Relaxed structures from a DFT study of interstitial Co in InAlP2 (P-4m2)

They can include metastable forms and reference structures, such as a clean host or a free molecule. Learned potentials proposed many of the starting structures, and made any amorphous part.

A periodic cell (Al12CoIn12P24, charge +3, atomic moments summing to 3.1 μB), relaxed in r2SCAN with forces of up to 0.13 eV/Å left:
49
Lattice="-4.0164 -8.0328 -5.6938 4.0164 -8.0328 5.6938 -8.0328 4.0164 5.6938" pbc="T T T"
Al -6.09 -5.958 -2.857
Co -4.017 -8.036 -2.849
P -5.985 -8.037 -1.585
P -2.038 -8.028 -1.59
P -2.021 -12.077 -1.548
P -6.022 -4.008 -1.529
P -2.005 -3.987 -1.549
In -8.027 -4.003 0.006
In -4.011 -4.021 -0.001
In -4.011 -8.031 0.141
P -8.002 -6.02 1.549
P -8.001 -1.985 1.542
P -4.035 -2.01 1.543
P 0.007 -14.096 1.585
P -4.009 -10.077 1.568
P -0.017 -10.068 1.556
P -4.027 -5.993 1.587
P -0.021 -5.994 1.552
P 0.001 -1.974 1.584
Al -6.015 -10.049 2.849
Al -9.977 -6.089 2.846
Al -2.075 -2.08 2.839
Al -9.964 -1.94 2.838
Al -2.01 -10.047 2.86
Al -6.028 -6.027 2.881
Al -2.017 -6.032 2.858
Al -6.019 -2.016 2.857
P -5.985 -12.058 4.124
P -6.01 -8.053 4.138
P -2.013 -8.039 4.129
P 1.976 -8.031 4.104
P -6.053 -4.016 4.149
P -5.984 0.012 4.126
P -2.032 -4.037 4.155
In -8.025 -7.977 5.633
In -8.007 -0.052 5.629
In -4.004 -8.014 5.679
In -0.013 -8.04 5.674
In -4.04 -4.028 5.692
In -0.017 -4.014 5.678
In -4.058 -0.017 5.744
In -7.986 -4.017 5.757
P -0.009 -6.027 7.215
P -4.01 -6.026 7.25
P -4.007 -2.031 7.258
Al -6.018 -6.02 8.515
Al -1.996 -6.019 8.521
Al -6.032 -2.009 8.518
In -4.016 -4.015 11.235

A periodic cell (Al12CoIn12P24, charge +1, atomic moments summing to 1.9 μB), relaxed in r2SCAN with forces of up to 0.14 eV/Å left:
49
Lattice="-4.0164 -8.0328 -5.6938 4.0164 -8.0328 5.6938 -8.0328 4.0164 5.6938" pbc="T T T"
Co -3.71 -8.037 -3.141
Al -6.047 -5.985 -2.853
P -1.997 -12.066 -1.564
P -5.953 -8.034 -1.59
P -1.996 -4.002 -1.556
P -1.984 -8.033 -1.526
P -6.008 -4.007 -1.547
In -3.997 -12.049 -0.015
In -7.997 -8.035 -0.009
In -8.01 -4.008 0.004
In -3.995 -4.016 -0.005
In -3.979 -8.032 0.076
P 0.004 -10.059 1.536
P -8.02 -6.021 1.54
P 0.003 -6.007 1.536
P -8.028 -2.003 1.546
P -4.015 -2.008 1.535
P -0.009 -14.006 1.556
P -4.002 -10.063 1.553
P -4.007 -6.004 1.56
P -0.016 -2.064 1.556
Al -6.011 -10.048 2.829
Al -1.997 -10.046 2.844
Al -10.009 -6.049 2.839
Al -6.016 -6.022 2.838
Al -1.999 -6.026 2.845
Al -2.035 -2.053 2.842
Al -10.009 -1.984 2.843
Al -6.014 -2.011 2.826
P -5.984 -12.056 4.118
P -5.983 -8.04 4.11
P -1.985 -8.037 4.123
P 1.991 -8.034 4.097
P -6 -4.015 4.12
P -1.998 -4.031 4.146
P -5.969 0.003 4.102
In -7.991 -7.999 5.618
In -7.979 -0.035 5.615
In -3.987 -8.032 5.679
In 0.014 -8.034 5.684
In -7.942 -4.016 5.716
In -4.001 -4.025 5.691
P -4.005 -6.031 7.232
P 0.008 -6.023 7.222
P -3.996 -2.011 7.229
Al -6.011 -6.035 8.511
Al -1.993 -6.024 8.508
Al -6.01 -2.002 8.508
In -4.008 -4.019 11.264

A periodic cell (Al12CoIn12P24, charge -1), relaxed in r2SCAN with forces of up to 0.16 eV/Å left:
49
Lattice="-4.0164 -8.0328 -5.6938 4.0164 -8.0328 5.6938 -8.0328 4.0164 5.6938" pbc="T T T"
Co -3.484 -8.063 -3.29
Al -6.017 -6.016 -2.84
P -1.997 -12.015 -1.585
P -5.966 -8.03 -1.556
P -2.01 -4.043 -1.581
P -2.011 -8.018 -1.549
P -6.038 -4.011 -1.53
In -3.987 -12.043 -0.02
In -7.987 -8.029 -0.012
In -3.968 -8.014 0.03
In -0.012 -8.044 0.008
In -8.059 -4.015 0.024
In -3.999 -4.008 -0.02
P 0.002 -10.092 1.529
P -4.001 -10.047 1.547
P -7.994 -6.033 1.55
P 0.008 -5.989 1.525
P -8.015 -1.993 1.547
P -4.002 -2.008 1.548
P -0.024 -14.066 1.576
P -3.999 -5.991 1.567
P -0.014 -2.053 1.581
Al -1.993 -10.056 2.843
Al 1.994 -10.065 2.839
Al -6.009 -10.044 2.823
Al -10.016 -5.977 2.808
Al -6.003 -6.016 2.848
Al -1.982 -6.005 2.84
Al 1.999 -5.996 2.836
Al -10.038 -2.047 2.809
Al -6.01 -2.009 2.832
Al -1.988 -2.009 2.846
P -5.986 -12.057 4.083
P -5.994 -8.04 4.127
P -1.974 -8.029 4.12
P 2.012 -8.032 4.1
P -6.028 -4.011 4.148
P -5.985 0.001 4.12
P -2.006 -4.013 4.158
In -8.016 0.037 5.641
In -8.022 -8.1 5.658
In -3.982 -8.034 5.677
In 0.033 -8.038 5.686
In -4.017 -4.02 5.699
P -4.021 -6.033 7.244
P 0.017 -6.025 7.223
P -4.017 -2.005 7.244
Al -1.991 -6.032 8.504
In -3.986 -4.049 11.302

A periodic cell (Al12CoIn12P24, atomic moments summing to 1.1 μB), relaxed in r2SCAN:
49
Lattice="-4.0164 -8.0328 -5.6938 4.0164 -8.0328 5.6938 -8.0328 4.0164 5.6938" pbc="T T T"
Co -3.507 -8.041 -3.265
Al -6.036 -6.014 -2.841
P -1.995 -12.041 -1.584
P -5.987 -8.032 -1.555
P -2.003 -4.028 -1.579
P -2.041 -8.028 -1.539
P -6.017 -4.015 -1.541
In -3.99 -12.043 -0.018
In -8.005 -8.034 -0.002
In -8.027 -4.014 0.01
In -3.994 -4.016 -0.009
In -4.003 -8.023 0.065
P -0.001 -10.067 1.529
P -7.99 -6.026 1.543
P 0.001 -6 1.534
P -7.997 -1.997 1.535
P -4.004 -2.007 1.545
P -0.016 -14.028 1.578
P -4.004 -10.058 1.557
P -4.002 -5.997 1.573
P -0.017 -2.058 1.586
Al -1.995 -10.056 2.845
Al -6.01 -10.047 2.83
Al -10.001 -6.018 2.79
Al -1.99 -6.01 2.85
Al -10.003 -2.014 2.79
Al -6.004 -2.008 2.836
Al -6.003 -6.018 2.853
Al -2.015 -2.02 2.857
P -5.986 -12.058 4.102
P -5.99 -8.043 4.123
P -1.977 -8.035 4.117
P 2.002 -8.04 4.102
P -6.025 -4.011 4.14
P -5.986 0.006 4.117
P -2.008 -4.018 4.159
In -8.013 -8.048 5.641
In -8.008 0.005 5.634
In -3.98 -8.031 5.674
In 0.022 -8.038 5.688
In -8.026 -4.015 5.698
In -4.019 -4.02 5.698
P -4.01 -6.032 7.235
P 0.012 -6.024 7.222
P -4.006 -2.009 7.242
Al -6.024 -6.045 8.514
Al -1.99 -6.03 8.506
Al -6.021 -1.997 8.517
In -3.994 -4.031 11.286

A periodic cell (Al12CoIn12P24, charge +2, atomic moments summing to 2.6 μB), relaxed in r2SCAN:
49
Lattice="-4.0164 -8.0328 -5.6938 4.0164 -8.0328 5.6938 -8.0328 4.0164 5.6938" pbc="T T T"
Co -4.017 -8.036 -2.861
Al -6.084 -5.969 -2.849
P -2.024 -12.078 -1.551
P -6.005 -8.034 -1.585
P -2.023 -8.032 -1.577
P -6.024 -4.008 -1.539
P -2.009 -3.992 -1.543
In -8.022 -4.005 0.012
In -4.019 -4.013 0.003
In -4.018 -8.032 0.124
P -8.006 -6.019 1.546
P -8.009 -1.996 1.543
P -4.032 -2.006 1.538
P 0.008 -14.076 1.58
P -4.015 -10.076 1.56
P -0.017 -10.064 1.561
P -4.024 -5.994 1.573
P -0.018 -6 1.558
P -0.001 -1.995 1.577
Al -6.02 -10.045 2.846
Al -9.983 -6.079 2.848
Al -2.07 -2.068 2.844
Al -9.972 -1.952 2.844
Al -6.02 -2.013 2.847
Al -2.018 -10.045 2.863
Al -6.026 -6.032 2.87
Al -2.021 -6.025 2.863
P -5.983 -12.053 4.125
P -6.005 -8.05 4.14
P -2.009 -8.035 4.128
P 1.973 -8.036 4.11
P -6.041 -4.017 4.138
P -5.981 0.012 4.121
P -2.034 -4.029 4.153
In -8.025 -7.985 5.634
In -8.002 -0.048 5.629
In -3.998 -8.022 5.692
In -0.015 -8.036 5.685
In -7.979 -4.018 5.747
In -4.037 -4.03 5.703
In -0.021 -4.022 5.682
In -4.051 -0.012 5.749
P -4.012 -6.028 7.247
P -0.007 -6.025 7.218
P -4.005 -2.025 7.248
Al -6.014 -6.026 8.519
Al -1.998 -6.017 8.518
Al -6.022 -2.013 8.52
In -4.015 -4.016 11.251

A periodic cell (Al12CoIn12P24, charge +4, atomic moments summing to 3.7 μB), relaxed in r2SCAN:
49
Lattice="-4.0164 -8.0328 -5.6938 4.0164 -8.0328 5.6938 -8.0328 4.0164 5.6938" pbc="T T T"
Al -6.081 -5.95 -2.856
Co -4.028 -8.039 -2.835
P -2.03 -12.079 -1.552
P -5.983 -8.039 -1.586
P -2.045 -8.028 -1.595
P -6.013 -4.004 -1.533
P -2.006 -3.977 -1.544
In -8.015 -4.002 -0.005
In -4.01 -4.013 -0.005
In -4.016 -8.036 0.16
P -8.004 -6.014 1.549
P -8.002 -1.99 1.548
P 0.014 -14.098 1.588
P -4.014 -10.093 1.571
P -0.018 -10.072 1.563
P -4.022 -5.986 1.585
P -0.017 -5.993 1.559
P -4.03 -2.005 1.551
P 0 -1.964 1.584
Al -6.02 -10.044 2.847
Al -9.978 -6.094 2.848
Al -2.075 -2.089 2.84
Al -9.964 -1.925 2.847
Al -2.012 -10.045 2.859
Al -6.026 -6.035 2.87
Al -2.015 -6.036 2.858
Al -6.015 -2.017 2.852
P -5.976 -12.052 4.126
P -6.009 -8.051 4.142
P -2.012 -8.041 4.131
P 1.966 -8.03 4.111
P -6.059 -4.021 4.139
P -5.978 0.013 4.119
P -2.031 -4.044 4.157
In -8.031 -7.973 5.621
In -8.003 -0.058 5.622
In -4.002 -8.014 5.669
In -0.021 -8.041 5.673
In -4.044 -4.029 5.678
In -0.021 -4.03 5.675
In -4.063 -0.016 5.742
In -7.982 -4.018 5.761
P -0.002 -6.036 7.23
P -4.011 -6.026 7.256
P -4.008 -2.034 7.255
Al -6.019 -6.014 8.522
Al -1.993 -6.015 8.519
Al -6.028 -2.011 8.525
In -4.019 -4.004 11.216

A periodic cell (Al12CoIn12P24, atomic moments summing to 1.1 μB), relaxed in r2SCAN with forces of up to 0.16 eV/Å left:
49
Lattice="-4.0164 -8.0328 -5.6938 4.0164 -8.0328 5.6938 -8.0328 4.0164 5.6938" pbc="T T T"
Co -3.666 -8.037 -3.197
Al -6.022 -6.011 -2.854
P -1.996 -12.039 -1.587
P -5.94 -8.035 -1.579
P -1.996 -4.03 -1.58
P -2.034 -8.033 -1.546
P -6.01 -4.019 -1.541
In -3.988 -12.051 -0.019
In -7.979 -8.03 -0.016
In 0.005 -8.028 0.008
In -8.019 -4.013 0.004
In -3.984 -4.013 -0.01
In -3.983 -8.026 0.077
P 0.004 -10.063 1.534
P -8.002 -6.022 1.541
P 0.005 -5.997 1.535
P -8.011 -2.004 1.54
P -4.003 -2.007 1.542
P -0.011 -14.004 1.567
P -4 -10.068 1.559
P -4 -5.993 1.573
P -0.016 -2.07 1.575
Al -6.009 -10.052 2.834
Al -1.991 -10.059 2.847
Al -10.02 -6.012 2.796
Al -6.009 -6.014 2.848
Al -10.022 -2.021 2.798
Al -6.007 -2.012 2.831
Al -2.008 -2.029 2.843
Al -1.988 -6.011 2.851
P -5.994 -12.061 4.116
P -5.988 -8.04 4.116
P -1.978 -8.036 4.119
P 2.009 -8.035 4.1
P -6.025 -4.011 4.139
P -5.974 0.001 4.112
P -2.006 -4.019 4.158
In -8.011 -8.028 5.63
In -8 -0.003 5.625
In -3.983 -8.036 5.678
In 0.026 -8.037 5.684
In -4.016 -4.022 5.697
P -4.006 -6.034 7.235
P 0.016 -6.028 7.226
P -3.999 -2.006 7.235
Al -6.018 -6.044 8.517
Al -1.989 -6.03 8.51
Al -6.015 -1.994 8.514
In -4 -4.022 11.31

A periodic cell (Al12CoIn12P24, atomic moments summing to 1 μB), relaxed in r2SCAN with forces of up to 0.12 eV/Å left:
49
Lattice="-4.0164 -8.0328 -5.6938 4.0164 -8.0328 5.6938 -8.0328 4.0164 5.6938" pbc="T T T"
Al -5.958 -6.021 -2.786
P -1.926 -12.056 -1.525
P -1.958 -8.063 -1.543
P -5.956 -8.03 -1.508
P -1.942 -4.055 -1.53
P -5.959 -4.025 -1.506
In -3.94 -12.073 0.008
In -7.964 -8.055 0.047
In -3.94 -8.043 0.044
In -7.969 -4.037 0.036
In -3.942 -4.022 0.031
In -11.987 -3.995 0.074
P 0.021 -6.043 1.517
P 0.055 -14.04 1.599
P -3.957 -10.065 1.57
P 0.071 -10.048 1.563
P -7.96 -6.043 1.588
P -3.935 -6.025 1.58
P -7.963 -2.025 1.583
P -3.948 -2.023 1.597
P 0.061 -2.013 1.597
Al -5.956 -10.067 2.874
Al -1.946 -10.085 2.856
Al -5.938 -6.05 2.865
Al -9.969 -6.045 2.872
Al -1.944 -5.958 2.902
Al -9.974 -2.038 2.875
Al -5.96 -2.03 2.882
Al -1.944 -1.997 2.898
Co 0.079 -7.404 3.28
P -1.922 -8.074 4.106
P -5.977 -12.06 4.19
P -5.919 -8.058 4.159
P 2.101 -8.103 4.158
P -5.939 -4.045 4.153
P -1.958 -3.982 4.197
P -5.948 -0.019 4.173
In -7.935 -8.037 5.704
In -3.905 -8.048 5.722
In -7.963 -4.033 5.666
In -3.961 -4.021 5.745
In -7.961 0.033 5.711
In 0.095 -8.015 5.825
P -3.934 -6.045 7.272
P 0.066 -6 7.32
P -3.969 -2.025 7.299
Al -5.95 -6.076 8.554
Al -1.947 -6.033 8.596
Al -5.972 -2.014 8.598

A periodic cell (Al12CoIn12P24, charge -1), relaxed in r2SCAN with forces of up to 0.18 eV/Å left:
49
Lattice="-4.0164 -8.0328 -5.6938 4.0164 -8.0328 5.6938 -8.0328 4.0164 5.6938" pbc="T T T"
Al -6.026 -6.017 -2.873
Al -2.016 -10.035 -2.828
P -2.024 -12.045 -1.554
P -6.044 -4.026 -1.633
P -2.009 -4.03 -1.597
P -6.031 -7.999 -1.531
P -2.016 -8.026 -1.55
In -4.011 -12.045 0.032
In -8.047 -8.019 0.011
In -4.018 -8.002 0.01
In -0.014 -8.006 0.019
In -7.944 -4.007 0.026
In -0.086 -3.977 0.042
In -4.041 -3.948 0.081
P 0.011 -14.017 1.533
P 0.018 -10.034 1.531
P -3.976 -10.018 1.552
P -8.032 -6.021 1.582
P -4.013 -5.993 1.563
P -0.002 -6.006 1.579
P -8.017 -1.996 1.563
P -4.025 -1.954 1.632
P -0.013 -1.963 1.58
Al -5.979 -10.048 2.849
Al -10.041 -2.006 2.84
Al -1.973 -9.994 2.87
Al 1.972 -10.006 2.889
Al -6.018 -6.017 2.866
Al -2.011 -5.987 2.87
Al -6.036 -1.978 2.898
Al -2.009 -1.974 2.891
Co -0.025 -11.432 3.315
P -5.991 -8.037 4.138
P -5.957 -12.051 4.158
P -2.026 -7.984 4.153
P 2.037 -7.997 4.156
P -6.023 -4.007 4.166
P -2.008 -3.988 4.171
P -6.076 0.026 4.197
In -7.989 -12.018 5.686
In 0.002 -8.062 5.66
In -8.022 -7.992 5.66
In -4.01 -7.998 5.729
In -4.018 -4.022 5.728
P -0.011 -6.051 7.229
P -4.031 -6.011 7.295
P -3.995 -1.995 7.263
Al -6.013 -1.994 8.547
Al -2.002 -6.023 8.553

A periodic cell (Al12CoIn12P24, charge -1), relaxed in r2SCAN with forces of up to 0.27 eV/Å left:
49
Lattice="-4.0164 -8.0328 -5.6938 4.0164 -8.0328 5.6938 -8.0328 4.0164 5.6938" pbc="T T T"
Al -2.064 -10.021 -2.84
Al -6.075 -6.004 -2.819
Al -2.056 -5.991 -2.827
P -2.075 -12.038 -1.555
P -6.065 -8.03 -1.536
P -2.055 -8.017 -1.545
P -6.089 -3.993 -1.521
P -2.072 -3.98 -1.54
In -0.017 -16.035 -0.017
In -0.074 -12.031 0.02
In -4.073 -8.14 0.013
In -8.079 -7.981 0.001
In -0.034 -8.016 -0.003
In -4.074 -4.024 0.033
In -0.045 -3.995 0.001
In -8.085 -3.966 0.066
P -4.089 -6.073 1.536
P -4.075 -1.966 1.528
P -0.049 -1.98 1.547
P -0.044 -14.032 1.575
P -4.082 -10.077 1.641
P -0.075 -10.017 1.565
P -8.077 -5.995 1.583
P -0.063 -6.007 1.553
P -8.068 -1.948 1.598
Co -4.523 -12.216 2.38
Al 1.946 -10.019 2.835
Al -2.092 -6.021 2.819
Al 1.959 -6.001 2.831
Al -2.076 -1.966 2.816
Al -6.09 -9.981 2.858
Al -2.079 -10.025 2.871
Al -6.067 -5.984 2.876
Al -6.054 -1.921 2.871
P -6.011 -11.946 4.15
P -2.079 -8.003 4.136
P 1.982 -8.013 4.118
P -6.049 -3.954 4.146
P -2.099 -3.997 4.061
P -6.097 -7.974 4.171
P -6.075 0.092 4.154
In -0.047 -7.988 5.632
In -0.107 -4.115 5.616
In -4.075 -8.001 5.705
In -4.029 -3.983 5.718
P -4.089 -5.998 7.248
P -4.071 -1.958 7.241
P -0.014 -6.156 7.33
Al -2.068 -5.941 8.516

A periodic cell (Al12CoIn12P24, charge +1, atomic moments summing to 1.8 μB), relaxed in r2SCAN with forces of up to 0.21 eV/Å left:
49
Lattice="-4.0164 -8.0328 -5.6938 4.0164 -8.0328 5.6938 -8.0328 4.0164 5.6938" pbc="T T T"
Al -6.036 -6.048 -2.854
Al -2.009 -10.03 -2.837
P -2.022 -12.041 -1.564
P -6.052 -4.026 -1.559
P -6.037 -8.016 -1.53
P -2.02 -8.027 -1.547
P -1.979 -4.021 -1.55
In -4.01 -12.041 0.011
In -8.04 -8.014 0.022
In -4.024 -8.013 0.004
In -8.056 -3.987 0.059
In 0.028 -3.96 0.074
In -4.023 -4.004 0.167
P 0 -14.029 1.548
P -4.021 -10.022 1.538
P 0.011 -10.009 1.503
P -8.031 -6.01 1.574
P -4.012 -6.045 1.602
P -0.009 -5.993 1.587
P -8.019 -1.977 1.572
P -4.021 -1.957 1.6
P -0.015 -1.953 1.585
Al -6.011 -10.026 2.848
Al -2.037 -9.981 2.842
Al -10.033 -2.023 2.841
Al -6.034 -6.012 2.873
Al -2.005 -6.008 2.893
Al -6.032 -1.985 2.889
Al -2.011 -1.987 2.891
Co 0.001 -11.535 3.238
P -5.999 -12.03 4.143
P -5.999 -8.025 4.141
P 2.01 -8.016 4.149
P -2.003 -8.023 4.163
P -6.016 -4.003 4.159
P -2.007 -3.998 4.161
P -6.039 0.02 4.171
In -8.029 -8.023 5.628
In -8.012 -12.034 5.68
In -4.013 -8.007 5.716
In 0.007 -8.012 5.703
In -4.008 -3.988 5.715
In -8.036 -3.907 5.672
P -3.988 -6 7.251
P -0.003 -6.011 7.254
P -4.011 -1.987 7.263
Al -5.98 -5.967 8.536
Al -6.014 -1.996 8.547
Al -1.994 -6.014 8.562

A periodic cell (Al12CoIn12P24, charge +1, atomic moments summing to 1.9 μB), relaxed in r2SCAN:
49
Lattice="-4.0164 -8.0328 -5.6938 4.0164 -8.0328 5.6938 -8.0328 4.0164 5.6938" pbc="T T T"
Co -3.865 -8.022 -3.067
Al -6.038 -5.974 -2.861
P -2 -12.062 -1.572
P -5.938 -8.035 -1.6
P -1.99 -4.005 -1.564
P -1.986 -8.033 -1.546
P -6.005 -4.006 -1.541
In -3.995 -12.053 -0.015
In -7.991 -8.036 -0.008
In -8.009 -4.01 0.003
In -3.986 -4.014 -0.008
In -3.958 -8.033 0.083
P -0.002 -14.003 1.548
P 0.006 -10.056 1.531
P -8.017 -6.022 1.539
P 0.002 -6.005 1.533
P -8.023 -2.003 1.543
P -4.01 -2.007 1.533
P -3.997 -10.068 1.553
P -4.004 -6.002 1.559
P -0.012 -2.062 1.552
Al -6.007 -10.05 2.832
Al -1.992 -10.049 2.843
Al -10.017 -6.044 2.832
Al -6.014 -6.022 2.838
Al -1.997 -6.024 2.847
Al -2.028 -2.065 2.835
Al -10.009 -1.989 2.838
Al -6.009 -2.014 2.825
P -5.985 -12.057 4.122
P -5.979 -8.039 4.109
P -1.985 -8.038 4.121
P 1.999 -8.033 4.1
P -5.998 -4.016 4.121
P -5.961 0.001 4.1
P -1.999 -4.033 4.152
In -7.994 -7.996 5.611
In -7.975 -0.034 5.611
In -3.985 -8.032 5.68
In 0.015 -8.034 5.679
In -7.951 -4.014 5.711
In -4.004 -4.026 5.694
P -4 -6.032 7.234
P 0.013 -6.026 7.222
P -3.992 -2.011 7.23
Al -6.008 -6.033 8.51
Al -1.987 -6.024 8.511
Al -6.01 -2.002 8.506
In -4.004 -4.022 11.281

A periodic cell (Al12CoIn12P24, charge +1, atomic moments summing to 1.9 μB), relaxed in r2SCAN with forces of up to 0.31 eV/Å left:
49
Lattice="-4.0164 -8.0328 -5.6938 4.0164 -8.0328 5.6938 -8.0328 4.0164 5.6938" pbc="T T T"
Al -6.019 -6.022 -2.852
Al -2.017 -10.03 -2.849
P -1.974 -8.013 -1.569
P -6.052 -4.005 -1.584
P -1.992 -4.009 -1.557
P -1.995 -12.033 -1.55
P -6.023 -8.01 -1.541
In -4.03 -4.018 -0.082
In -3.984 -8.058 -0.04
In 0.006 -8.029 0.022
In -8.046 -4.004 -0.018
In 0.005 -3.995 0.01
In -3.909 -12.054 0.089
P -8.066 -6.01 1.526
P -4.045 -6.015 1.544
P 0.008 -6.009 1.546
P -8.055 -1.991 1.517
P -0.001 -1.986 1.55
P -0.001 -14.047 1.554
P -4.019 -10.012 1.567
P 0.011 -10.037 1.553
P -4.033 -2.024 1.566
Al -6.038 -10.031 2.847
Al -2.002 -10.021 2.839
Al 2.011 -10.036 2.85
Al -6.075 -6.045 2.816
Al -1.999 -6.042 2.829
Al -10.038 -1.99 2.83
Al -6.076 -1.967 2.82
Al -1.987 -1.962 2.845
Al 1.996 -6.012 2.866
Co -3.731 -4.052 3.003
P -6.033 -12.04 4.12
P -6.036 -8.023 4.127
P -2.012 -8.026 4.138
P 2.02 -8.032 4.139
P -6.012 -4.003 4.081
P -6.037 0.009 4.137
P -1.911 -3.991 4.196
In -8.022 -12.031 5.693
In -8.02 -8.027 5.698
In -4.029 -8.02 5.668
In 0.009 -8.018 5.664
In -4.028 0.014 5.683
In -4.044 -3.999 5.774
P -4.025 -6.035 7.241
P -0.007 -6.054 7.266
P -4.036 -1.973 7.256
Al -2.024 -6.02 8.544

A periodic cell (Al12CoIn12P24, charge -1), relaxed in r2SCAN with forces of up to 0.12 eV/Å left:
49
Lattice="-4.0164 -8.0328 -5.6938 4.0164 -8.0328 5.6938 -8.0328 4.0164 5.6938" pbc="T T T"
Al -2.008 -10.061 -2.829
Al -6.04 -6.02 -2.824
Al -2.012 -6.007 -2.836
P -2.003 -12.073 -1.552
P -2.008 -8.031 -1.567
P -2.001 -3.996 -1.558
P -6.011 -8.037 -1.539
P -6.005 -4.015 -1.515
In -3.997 -12.06 0.032
In -4 -8.046 0.014
In -11.881 -4.005 0.013
In -3.983 -4.017 0.017
In -7.942 -4.015 0.15
P -0.043 -10.057 1.522
P -0.018 -6.012 1.509
P -0.004 -14.056 1.571
P -4.035 -10.043 1.565
P -8.011 -6.075 1.611
P -4.009 -6.034 1.571
P -8.01 -1.953 1.604
P -3.988 -2.003 1.562
P 0.018 -2.002 1.556
Al 1.975 -10.041 2.805
Al -1.987 -6.038 2.844
Al 1.982 -6.027 2.814
Al -6.045 -10.13 2.891
Al -2.025 -10.048 2.855
Al -6.009 -6.067 2.881
Al -6.002 -1.98 2.868
Al -1.982 -2.009 2.854
P 2.115 -8.037 4.027
P -1.929 -8.039 4.149
P -6.035 -4.02 4.108
P -1.975 -4.025 4.136
P -6.002 0.022 4.146
P -5.753 -12.07 4.16
P -5.984 -8.076 4.152
In -4.014 -4.014 5.636
In -8.009 -8.06 5.675
In -3.952 -7.991 5.708
In 0.155 -8.028 5.674
In -8.032 -4.022 5.682
In -8.018 0.03 5.671
In -3.999 -0.038 5.721
P -4.045 -5.951 7.259
P -0.001 -6.043 7.251
P -4.045 -2.081 7.264
Al -2.02 -5.97 8.576
Co -3.684 -4.042 8.857

A periodic cell (Al12CoIn12P24, charge +1, atomic moments summing to 1.9 μB), relaxed in r2SCAN:
49
Lattice="-4.0164 -8.0328 -5.6938 4.0164 -8.0328 5.6938 -8.0328 4.0164 5.6938" pbc="T T T"
Co -4.04 -8.04 -2.879
Al -6.05 -5.979 -2.856
P -2.019 -12.057 -1.557
P -5.997 -8.036 -1.563
P -2.01 -4.008 -1.556
P -1.997 -8.028 -1.549
P -6.024 -4.013 -1.534
In -8.028 -4.013 0.012
In -4.007 -4.011 0.001
In -3.974 -8.028 0.094
P -0.017 -6.011 1.548
P -8.03 -2.004 1.549
P -4.028 -2.006 1.545
P -0.008 -14.03 1.562
P -4.016 -10.066 1.561
P -0.012 -10.057 1.55
P -8.03 -6.02 1.554
P -4.022 -5.997 1.57
P -0.018 -2.045 1.559
Al -6.025 -10.048 2.848
Al -10.034 -6.042 2.842
Al -2.039 -2.059 2.837
Al -10.019 -1.988 2.842
Al -6.026 -2.013 2.842
Al -2.011 -10.051 2.858
Al -6.032 -6.026 2.857
Al -2.016 -6.019 2.86
P -6.008 -12.055 4.139
P -6.004 -8.042 4.131
P -2.005 -8.036 4.13
P 1.987 -8.033 4.119
P -6.016 -4.016 4.134
P -5.995 0.003 4.118
P -2.02 -4.024 4.16
In -8.02 -8.004 5.638
In -8.009 -0.033 5.633
In -4.003 -8.03 5.693
In -0.005 -8.035 5.69
In -7.975 -4.019 5.724
In -4.022 -4.024 5.706
In -0.003 -4.022 5.69
In -4.029 -0.005 5.72
P -4.016 -6.029 7.249
P -0.004 -6.027 7.232
P -4.014 -2.014 7.252
Al -6.024 -6.029 8.527
Al -2.002 -6.021 8.527
Al -6.032 -2.004 8.528
In -4.023 -4.019 11.318

A periodic cell (Al12CoIn12P24, atomic moments summing to 1.1 μB), relaxed in r2SCAN with forces of up to 0.10 eV/Å left:
49
Lattice="-4.0164 -8.0328 -5.6938 4.0164 -8.0328 5.6938 -8.0328 4.0164 5.6938" pbc="T T T"
Co -3.978 -8.093 -3.175
Al -6.017 -6.015 -2.839
P -2.022 -12.043 -1.569
P -5.943 -8.033 -1.554
P -2.081 -8.027 -1.555
P -2.016 -4.016 -1.563
P -6.019 -4.022 -1.517
In -4.007 -12.051 0.008
In -7.997 -8.024 0.003
In -0.036 -8.034 0.009
In -8.033 -4.012 0.019
In -3.997 -4.007 0.018
In -4.009 -8.024 0.116
P -0.017 -10.068 1.543
P -0.017 -6.003 1.546
P -0.007 -14.008 1.584
P -4.01 -10.068 1.589
P -8.028 -6.014 1.566
P -4.012 -5.987 1.6
P -0.018 -2.101 1.574
P -8.034 -2.007 1.563
P -4.01 -1.998 1.565
Al 1.996 -10.052 2.829
Al -10.056 -6.013 2.819
Al 1.996 -6.009 2.828
Al -10.048 -2.008 2.831
Al -6.02 -2.014 2.846
Al -2.004 -2.018 2.846
Al -6.027 -10.05 2.856
Al -2 -10.059 2.876
Al -6.03 -6.01 2.868
Al -2.001 -6.003 2.879
P -6.016 -12.061 4.14
P -6.007 -8.036 4.136
P -1.993 -8.033 4.144
P 1.988 -8.032 4.108
P -5.984 -0.001 4.123
P -6.047 -4.009 4.159
P -2.018 -4.005 4.178
In -8.038 -8.036 5.642
In -8.016 -0.021 5.627
In -4.004 -8.038 5.699
In 0.013 -8.032 5.706
In -4.032 -4.018 5.71
P -4.018 -6.031 7.252
P 0.014 -6.026 7.252
P -4.014 -2.004 7.252
Al -1.999 -6.028 8.529
In -4.031 -4.023 11.322
